Simulation summary

| Crystal | Space group | System | Functional | Result | experiment |
|---|---|---|---|---|---|
| FePd | R-3m | - | LDA | DOS within ~0.2 eV of EF 0.934 states/eV per atom; avg. Fermi velocity vF 3.643 10⁵ m/s; spin polarization near the Fermi level -68.13 %; largest local spin magnetic moment μ_spin 2.892 Bohr magnetons | FePd (CuAu (L1_0) type, ordered, P4/mmm): ordered moment = 2.9 μB (for Fe, extrapolated to 0 K, neutron diffraction and magnetization) |
| ScGa4Al3N8 | #6 | - | PBE0 | calculated band gap Eg 4.71 eV | - |
| YInSi2O7 | #5 | - | PBE | harmonic mean of the directional hole effective masses 2.551 m_0 | - |
| CuPt-ordered InGaSb2 | #160 | biaxially strained by +1% in the (0001) plane | PBEsol | a 4.513 Å; length of lattice vector c 21.80 Å; D_calc 5.547 g/cm³; average nearest-neighbour interatomic distance 2.704 Å; shortest Sb–neighbor distance in the first coordination shell 2.650 Å; distance from antimony to the furthest atom in its first coordination sphere 2.821 Å | - |